First-principles data

According to r2SCAN, TaZrC₂ (R3̄m) has a linear strain along a (%) per 1% increase in volume of 0.34 and a Δc/c (%) per 1% ΔV/V of 0.33.
According to r²SCAN+rVV10, Bi₂Pd₂Sr (P4/nmm) has a linear strain along a (%) per 1% increase in volume of 0.40 and a Δc/c (%) per 1% ΔV/V of 0.20.
According to r2SCAN, zavaritskite (BiOF) has a linear strain along a (%) per 1% increase in volume of 0.25 and a Δc/c (%) per 1% ΔV/V of 0.49.
At the r²SCAN+rVV10 level, Ge₃F₈ (P2₁/c) shows a linear strain along a (%) per 1% increase in volume of 0.56, an axial strain εb (%) at a volume strain of 1% of 0.26 and a Δc/c (%) per 1% ΔV/V of 0.27.
At the r2SCAN level, low-temperature orthorhombic CuLa₂O₄ shows a linear strain along a (%) per 1% increase in volume of 0.26, an axial strain εb (%) at a volume strain of 1% of 0.22 and a Δc/c (%) per 1% ΔV/V of 0.52.
At the r2SCAN level, CuNi₂Ti (Pmmn) shows a linear strain along a (%) per 1% increase in volume of 0.33, an axial strain εb (%) at a volume strain of 1% of 0.35 and a Δc/c (%) per 1% ΔV/V of 0.32.
According to r²SCAN+U, BiMn₂O₆P (Pnma) has a linear strain along a (%) per 1% increase in volume of 0.63, an axial strain εb (%) at a volume strain of 1% of 0.19 and a Δc/c (%) per 1% ΔV/V of 0.19.
According to r2SCAN, Pt₂CoCr (P4/mmm) has a linear strain along a (%) per 1% increase in volume of 0.35 and a Δc/c (%) per 1% ΔV/V of 0.31.
At the r2SCAN level, GaFeNd₃S₇ (P6₃) shows a linear strain along a (%) per 1% increase in volume of 0.30 and a Δc/c (%) per 1% ΔV/V of 0.40.
At the r2SCAN level, IrGe (Pnma) shows a linear strain along a (%) per 1% increase in volume of 0.12, an axial strain εb (%) at a volume strain of 1% of 0.61 and a Δc/c (%) per 1% ΔV/V of 0.27.
At the r2SCAN level, Y5Pt3 (P63/mcm) shows a linear strain along a (%) per 1% increase in volume of 0.22 and a Δc/c (%) per 1% ΔV/V of 0.56.
According to r2SCAN, Ni₄HoP₂ (P4₂/mnm) has a linear strain along a (%) per 1% increase in volume of 0.37 and a Δc/c (%) per 1% ΔV/V of 0.26.
At the r2SCAN level, TaBe3 (R-3m) shows a linear strain along a (%) per 1% increase in volume of 0.34 and a Δc/c (%) per 1% ΔV/V of 0.33.
At the r2SCAN level, WTiN₂ (P4/mmm) shows a linear strain along a (%) per 1% increase in volume of 0.33 and a Δc/c (%) per 1% ΔV/V of 0.34.
At the r²SCAN+U level, CaFe₃O₁₃P₃ (P2₁/m) shows a linear strain along a (%) per 1% increase in volume of 0.54, an axial strain εb (%) at a volume strain of 1% of 0.18 and a Δc/c (%) per 1% ΔV/V of 0.27.
At the r2SCAN level, Ti₃PbO₇ (P2₁/m) shows a linear strain along a (%) per 1% increase in volume of 0.40, an axial strain εb (%) at a volume strain of 1% of 0.16 and a Δc/c (%) per 1% ΔV/V of 0.44.
At the r2SCAN level, melilite-type ZnCa₂Ge₂O₇ shows a linear strain along a (%) per 1% increase in volume of 0.33 and a Δc/c (%) per 1% ΔV/V of 0.34.
According to r2SCAN, CrGaPdO₆ (P4₂nm) has a linear strain along a (%) per 1% increase in volume of 0.39 and a Δc/c (%) per 1% ΔV/V of 0.21.
At the r²SCAN+rVV10 level, TiSe5 (Cmcm) shows a linear strain along a (%) per 1% increase in volume of 0.11, an axial strain εb (%) at a volume strain of 1% of 0.69 and a Δc/c (%) per 1% ΔV/V of 0.20.
According to r2SCAN, HfNi₂Sb (P6₃/mmc) has a linear strain along a (%) per 1% increase in volume of 0.25 and a Δc/c (%) per 1% ΔV/V of 0.50.
At the r²SCAN+U level, CoCa₄O₆ (R3̄c) shows a linear strain along a (%) per 1% increase in volume of 0.36 and a Δc/c (%) per 1% ΔV/V of 0.28.
According to r2SCAN, Ba₂CuO₆H₆ (P2₁/c) has a linear strain along a (%) per 1% increase in volume of 0.43, an axial strain εb (%) at a volume strain of 1% of 0.25 and a Δc/c (%) per 1% ΔV/V of 0.28.
At the r2SCAN level, Ti5CuSb2 (I4/mcm) shows a linear strain along a (%) per 1% increase in volume of 0.29 and a Δc/c (%) per 1% ΔV/V of 0.41.
According to r2SCAN, Zr₃HfO₈ (P1̄) has a linear strain along a (%) per 1% increase in volume of 0.42, an axial strain εb (%) at a volume strain of 1% of 0.57 and a Δc/c (%) per 1% ΔV/V of 0.05.
At the r2SCAN level, Ga₃O₇P (R3m) shows a linear strain along a (%) per 1% increase in volume of 0.39 and a Δc/c (%) per 1% ΔV/V of 0.23.
According to r2SCAN, CoGe (Pnma) has a linear strain along a (%) per 1% increase in volume of 0.22, an axial strain εb (%) at a volume strain of 1% of 0.49 and a Δc/c (%) per 1% ΔV/V of 0.29.
At the r2SCAN level, LuBiO3 (Pnma) shows a linear strain along a (%) per 1% increase in volume of 0.32, an axial strain εb (%) at a volume strain of 1% of 0.38 and a Δc/c (%) per 1% ΔV/V of 0.29.
At the r²SCAN+U level, Mo₂Y₂O₇ (I4₁/a) shows a linear strain along a (%) per 1% increase in volume of 0.33 and a Δc/c (%) per 1% ΔV/V of 0.34.
According to r2SCAN, RhB (P63/mmc) has a linear strain along a (%) per 1% increase in volume of 0.23 and a Δc/c (%) per 1% ΔV/V of 0.53.
At the r2SCAN level, BeSiAsP (Cc) shows a linear strain along a (%) per 1% increase in volume of 0.34, an axial strain εb (%) at a volume strain of 1% of 0.34 and a Δc/c (%) per 1% ΔV/V of 0.32.
According to r2SCAN, Li6Si2O7 (P-421m) has a linear strain along a (%) per 1% increase in volume of 0.26 and a Δc/c (%) per 1% ΔV/V of 0.48.
At the r²SCAN+rVV10 level, C₈H₁₁FeO₅ (P2₁/m) shows a linear strain along a (%) per 1% increase in volume of 0.61, an axial strain εb (%) at a volume strain of 1% of 0.22 and a Δc/c (%) per 1% ΔV/V of 0.25.